Q: What does PBEsol give for MnAu7 (space group I4/mmm)?
A: The magnetic moment per atom is 0.00 μB per atom.

Q: What does PET-OMat-S (machine-learned potential) give for Mg2ZrTaN4 (space group Imma, no. 74) (Imma order with 46% unlike pairs)?
A: The ΔH_f is -1.28 eV per atom.